With DFT-PBEsol, we obtain for Sn-doped BaTiO$_3$ perovskite (2 Sn replacing Ti per 8 f.u.) (one quasi-random cell, stress-free, space group Cm, pseudocubic axes a ≤ b ≤ c, single domain at 0 K and fixed strain) (remark: the same calculation in r2SCAN+rVV10 missed its lab check; the cell is polar, so this may be a frozen ferroelectric's response) a mean static permittivity of 38.4, a static permittivity along a of 43.5, a static permittivity along b of 43.5 and a static permittivity along c of 28.2.
With transition-state theory on ωB97M-V//r2SCAN+rVV10, we obtain for the reaction O-H* + SiMe3Cl → O-SiMe3* + HCl (SiMe3Cl = chlorotrimethylsilane) on SiOCH, modeled as methylated amorphous SiO$_2$ with 2.8 Si-CH$_3$ and 1.4 OH per nm² (1.45 nm² supercell, gas pressure 10 Pa) (remark: r2SCAN+rVV10 missed its lab check on sticking probabilities; one patch of a glass that a learned potential made; the slab may have a lower form) a log10 of the net rate per site in s⁻¹, ignoring competing reactions (150 °C) of -10.2, a log10 of the net rate per site in s⁻¹, ignoring competing reactions (250 °C) of -8.4, a log10 of the net rate per site in s⁻¹, ignoring competing reactions (350 °C) of -7.1 and a log10 of the net rate per site in s⁻¹, ignoring competing reactions (450 °C) of -6.1.
Calculations on an isolated pair of neutral Ne and La atoms (lowest electronic state found, relative to the separate atoms) with scalar-relativistic CCSD(T) (remark: not checked against measurements) yield an interaction energy (1.1 Å apart) of 58.71 eV, an interaction energy (1.2 Å apart) of 39.99 eV, an interaction energy (1.4 Å apart) of 19.52 eV, an interaction energy (1.5 Å apart) of 13.63 eV, an interaction energy (1.6 Å apart) of 9.424 eV and an interaction energy (1.8 Å apart) of 4.409 eV.
With PBEsol (partly with r2SCAN force constants) + T-matrix and Boltzmann transport, we obtain for Ge$_{\mathrm{As}}$ in zinc blende boron monoarsenide (defect charge -1, conc. 1E20 cm-3, temp. 300 K, relaxation-time approx., w/o free-carrier scattering) (remark: the same calculation in r2SCAN missed its lab check on dopants that give free carriers; the change in the bonds probably reaches beyond the atoms calculated) a phonon frequency (below which 50% of the heat is carried) of 5.1 THz and a phonon mean free path (below which 50% of the heat is carried) of 540 nm.
With r2SCAN + transition-state theory with a kT/h prefactor, we obtain for regular Al-O bond near the a-HfO$_2$/a-Al$_2$O$_3$ interface (1.3 Å into the amorphous Al2O3 from interface 1, total charge 0, reaction: Al-O + H2 → Al-H + H-O) (remark: one path at one site in one model; the bonds that change differ from those named; not checked against measurements) a log10 of the zero-point-corrected forward rate per second (at 125 °C) of -3.8, a log10 of the zero-point-corrected forward rate per second (at 400 °C) of 3.2, a log10 of the zero-point-corrected reverse rate per second (at 125 °C) of 9.3 and a log10 of the zero-point-corrected reverse rate per second (at 400 °C) of 11.0.
Calculations on NH$_3$ adsorbed on Rh(111) with a precoverage of 7.9 NH nm⁻² (surface cell area 1.01 nm²) with rev-vdW-DF2 (remark: this method missed its lab check on clean surfaces; it binds differently on the clean surface) yield a change in adsorption energy from the clean surface (positive if weaker) of 0.82 eV.
Calculations on a slab model of the tetragonal Hf$_{0.5}$Zr$_{0.5}$O$_2$ (001) surface (P42/nmc, free-standing, 6 cation layers) (indexed with a = 3.6 Å, b = 3.6 Å, c = 5.2 Å, alternating Hf/Zr layers, coverage of 1 HF per 26 Å² surface cell on each side) with r2SCAN+rVV10 (remark: not checked against measurements; the film left that phase as it relaxed, and what it became depends on the search; sensitive to the arrangement of H) yield a magnitude of the difference between its faces' vacuum levels of 0.00 eV.
Calculations on wurtzite Al$_{0.75}$Sc$_{0.25}$N doped with 8.33% La on the cation sites ((0001)-oriented film at +2% biaxial strain, single Al$_{32}$Sc$_{12}$La$_4$N$_{48}$ special quasirandom structure) with DFT-PBEsol (remark: the same calculation in HSE06 missed its lab check) yield a calculated band gap (counting any defect levels) of 2.43 eV.